| Crystal | Space group | System | Method | Remark | Result |
|---|---|---|---|---|---|
| hexagonal BN | - | Ta_i | DD-RSH-CAM | a lower state may be missing; this method missed its lab check on levels | emission width at 300 K (hole capture at charge 0) 0.59 eV |
| gas-phase dissociative attachment (e + Ta(SiH3)Cl4 → SiH3⁻ + TaCl4) | - | - | ωB97M-V//ωB97X-D3(BJ) | not checked against measurements | thermochemical threshold energy at 0 K 0.41 eV |
| a-InGaO (In:Ga = 2:1) | - | O atom (bonded to 2 In and 1 Ga; 3.05 Å from the defect) at an O vacancy (charge 0; the missing O was bonded to 2 In and 1 Ga; nearest metals In at 1.7 Å, In at 1.7 Å, Ga at 2.6 Å, Ga at 3.1 Å and Ga at 3.3 Å) | r2SCAN | not checked against measurements; a learned potential made the glass; it may ionize in a larger cell; with the core hole its sign may differ | initial-state O 1s binding-energy shift (relative to its element's mean in the defect-free film) -0.34 eV; initial-state O 1s binding-energy shift (relative to the same atom without the defect) 0.01 eV |
| isolated system of one neutral yttrium atom and one neutral lanthanum atom | - | lowest electronic state found, classical scattering, repulsive part of the potential, La projectile on a stationary Y target, lab-frame energy | scalar-relativistic r2SCAN | not checked against measurements | nuclear stopping cross section (at 256 eV) 691 eV Å²; nuclear stopping cross section (at 769 eV) 1300 eV Å²; nuclear stopping cross section (at 2562 eV) 2330 eV Å²; nuclear stopping cross section (at 7687 eV) 3750 eV Å² |
| V_O in a-In-Ga-Zn-O (In:Ga:Zn = 4:2:3) | - | number of atoms: 168, sample index: 3 | HSE06 | a learned potential made the glass; not checked against measurements; corrected for the glass's own relaxation | long-range migration barrier from the deepest site (charge +2) 1.63 eV |
| amorphous InGaZnO4 | - | Ga atom (neighbours O at 1.84, 1.85, 1.87 and 1.93 Å; nearest metal Ga at 2.72 Å; 4.49 Å from the defect) at an O vacancy (charge +1; the missing O was bonded to 1 In and 2 Ga; nearest metals Ga at 2.2 Å, In at 2.3 Å, Ga at 2.9 Å, In at 2.9 Å and Zn at 3.6 Å) | LAK on r2SCAN geometries | a learned potential made the glass; this form is never the stable one in HSE06 | net s spin on the atom (in its PAW sphere) 0.004 electrons; net p spin on the atom (in its PAW sphere) 0.004 electrons; net d spin on the atom (in its PAW sphere) 0.001 electrons |
| wurtzite AlN doped with 33.3% Lu on the cation sites | - | (0001)-oriented film at +2% biaxial strain, single Al32Lu16N48 special quasirandom structure | r2SCAN+rVV10 | - | effective coordination number of Al 3.9; mean bond length of Al 1.931 Å; effective coordination number of Lu 4.1; mean bond length of Lu 2.187 Å; effective coordination number of N 3.6; mean bond length of N 1.979 Å |
| Al_Ta in a-Ta36Si14N50 | - | site-averaged | RPBE on r2SCAN geometries | not checked against measurements; a learned potential made the glass; some hops don't start from their lowest state; only 1 site gave a value; sites were chosen for an easy hop of the host's atom | binding energy to a neighbouring Ta vacancy (positive if they attract) -0.34 eV; barrier to hop into a neighbouring Ta vacancy 0.20 eV; activation energy of the vacancy hop relative to Ta's own (barrier difference less binding) -0.47 eV |
| C at the coincidence interface of Ir(111) with N-terminated wurtzite AlN(000-1) | - | one solute atom per 0.77 nm², matched at 4:3 surface cells, rotated by 30°, AlN strained by 1% and 1% | r2SCAN | not checked against measurements; an idealized interface, with no sites tried inside the AlN | free-surface segregation energy from an interstitial site in bulk Ir (negative if bound) (solute on the Ir fracture surface) -3.56 eV |
| a 4-atom Pt cluster on Cu(111) | - | lowest form found, unreacted with the surface | PBEsol | the same calculation in r2SCAN+rVV10 missed its lab check; a larger cell may hold a lower, longer shape | binding energy per atom against isolated adatoms (positive if bound) 0.53 eV; energy to detach one atom as an isolated adatom 0.65 eV; energy per atom relative to the bulk metal 0.97 eV; energy to split into adsorbed clusters of 2 and 2 atoms 1.02 eV |
| the reaction HfCl2* → HfCl* + Cl* on Hf/N-terminated HfN(100) | - | - | optB88-vdW//rev-vdW-DF2 | this method puts whole depositions too far uphill; the program warned about an electronic state | reaction energy (each species adsorbed separately) 0.91 eV |
| gaseous MoOCl(OH)⁺ | - | doublet, cation of: chloro(hydroxo)oxomolybdenum | ωB97X-D3(BJ) | - | shortest Mo-O distance (center to ligand) 1.623 Å; longest Mo-O distance (center to ligand) 1.793 Å; Mo-Cl distance 2.175 Å; smallest Cl-Mo-O angle 111 degrees; largest Cl-Mo-O angle 117 degrees; O-Mo-O angle 113 degrees |
| COOH* on Co(0001) | - | - | rev-vdW-DF2 | - | net Bader charge on the adsorbate -0.49 e; work function change on adsorption (one adsorbate per 0.85 nm²) -0.07 eV; highest harmonic wavenumber of the adsorbate 3560 cm-1 |
| rock salt AlN with Ca on 4.17% of the cation sites and O on 4.17% of the anion sites | - | stress-free, one quasi-random Al46Ca2N46O2 cell | r2SCAN+rVV10 | this method missed its lab check | energy relative to the wurtzite phase 317.2 meV per formula unit |
| Li2Sb | P-62c | at the r2SCAN equilibrium geometry | LAK | - | ballistic conductance per area (across the (0001) plane) 0.236 ×10¹⁵ S/m²; ballistic conductance per area (across the (10-10) plane) 0.0338 ×10¹⁵ S/m²; ballistic conductance per area (across the (11-20) plane) 0.0347 ×10¹⁵ S/m²; ballistic conductance per area (across the (10-11) plane) 0.175 ×10¹⁵ S/m² |
| bare wurtzite ZnO(10-10) | - | etch step CH3F(g) → CH3 (on 1 O) + F (on 2 Zn) (CH3F breaking its C-F bond), 1.34 nm² cell | r2SCAN+rVV10 | charges from the smooth valence density | total Bader charge of the atoms that came from the gas (at the transition state) -0.16 e; total Bader charge of the atoms that came from the gas (with the products adsorbed) -0.21 e |